{"formula": "gas-phase dissociative ionization e⁻ + OSiMe3 → Si(O)Me2⁺ + CH3 + 2 e⁻", "case": "parent molecule: trimethylsiloxyl radical", "xc": "B2GP-PLYP-D3(BJ)//ωB97X-D3(BJ)", "remark": "not checked against measurements", "thermochemical onset at 0 K [eV]": 10.43}
{"formula": "Br⁺ fragment ion production via e⁻ + IrOBr → IrO + Br⁺ + 2e⁻ in the gas phase", "xc": "CCSD(T)//ωB97X-D3(BJ)", "remark": "not checked against measurements; some of this molecule's thresholds have a large triples correction; spin-contaminated; a ground state's spin is unsure", "thermochemical onset at 0 K [eV]": 15.38}
{"formula": "gas-phase dissociative ionization e⁻ + SnMe(OMe)2 → Sn(OMe)2 + CH3⁺ + 2 e⁻", "xc": "r2SCAN-D4//ωB97X-D3(BJ)", "remark": "not checked against measurements", "thermochemical onset at 0 K [eV]": 10.89}
{"formula": "dissociative attachment of a free electron to SiCl2(OH)2 (gas phase, products SiCl(OH)2⁻ and Cl)", "xc": "r2SCAN-D4//ωB97X-D3(BJ)", "remark": "not checked against measurements", "thermochemical onset at 0 K [eV]": 3.02}
{"formula": "dissociative ionization of gas-phase SnHBr by electron impact to give SnH⁺ + Br + 2e⁻", "xc": "r2SCAN-D4//ωB97X-D3(BJ)", "remark": "not checked against measurements", "thermochemical onset at 0 K [eV]": 10.85}
{"formula": "gas-phase dissociative ionization e⁻ + PCl2(OEt) → PCl(OEt)⁺ + Cl + 2 e⁻", "xc": "B2GP-PLYP-D3(BJ)//ωB97X-D3(BJ)", "remark": "not checked against measurements", "thermochemical onset at 0 K [eV]": 10.80}
{"formula": "the gas-phase dissociative electron attachment e⁻ + SiF3(NiPr2) → SiF3 + NiPr2⁻", "xc": "B2GP-PLYP-D3(BJ)//ωB97X-D3(BJ)", "remark": "not checked against measurements", "thermochemical onset at 0 K [eV]": 3.76}
{"formula": "gas-phase ion-pair formation e⁻ + AlMeCl → AlMe⁺ + Cl⁻ + e⁻", "xc": "ωB97M-V//ωB97X-D3(BJ)", "remark": "not checked against measurements", "thermochemical onset at 0 K [eV]": 7.66}
{"formula": "the gas-phase dissociative electron attachment e⁻ + AlF3(NHMe2) → AlF2(NHMe2)⁻ (as loosely held pieces) + F", "xc": "B2GP-PLYP-D3(BJ)//ωB97X-D3(BJ)", "remark": "not checked against measurements", "thermochemical onset at 0 K [eV]": 6.29}
{"formula": "gas-phase dissociative electron attachment e⁻ + InEt2(hmds) → InEt(hmds) + C2H5⁻", "case": "hmds: bis(trimethylsilyl)amido", "xc": "PBE0-D3(BJ)//ωB97X-D3(BJ)", "remark": "not checked against measurements", "thermochemical onset at 0 K [eV]": 2.74}
{"formula": "gas-phase dissociative ionization e⁻ + Mo(NtBu)Br → MoBr + NtBu⁺ (rearranged) + 2 e⁻", "xc": "PBE0-D3(BJ)//ωB97X-D3(BJ)", "remark": "not checked against measurements", "thermochemical onset at 0 K [eV]": 10.36}
{"formula": "dissociative ionization of gaseous Mo(CO)(NO) to Mo(CO)⁺ + NO + 2e⁻ by electron impact", "xc": "r2SCAN-D4//ωB97X-D3(BJ)", "remark": "not checked against measurements; a ground state's spin is unsure", "thermochemical onset at 0 K [eV]": 9.89}
{"formula": "gas-phase dissociative electron attachment e⁻ + Si(NH2)(OMe)3 → Si(NH2)(OMe)2 + OCH3⁻", "xc": "ωB97M-V//ωB97X-D3(BJ)", "remark": "not checked against measurements", "thermochemical onset at 0 K [eV]": 3.86}
{"formula": "dissociative attachment of a free electron to SnHBr (gas phase, products SnBr⁻ and H)", "xc": "PBE0-D3(BJ)//ωB97X-D3(BJ)", "remark": "not checked against measurements", "thermochemical onset at 0 K [eV]": 0.97}
{"formula": "the gas-phase ion-pair formation e⁻ + BH(OH)2 → BH(OH)⁺ + OH⁻ + e⁻", "xc": "CCSD(T)//ωB97X-D3(BJ)", "remark": "not checked against measurements", "thermochemical onset at 0 K [eV]": 11.54}
{"formula": "electron-impact fragmentation of Rh(CO)(NO) gas into the anion Rh(NO)⁻ and the cation CO⁺", "xc": "CCSD(T)//ωB97X-D3(BJ)", "remark": "not checked against measurements; some of this molecule's thresholds have a large triples correction", "thermochemical onset at 0 K [eV]": 14.89}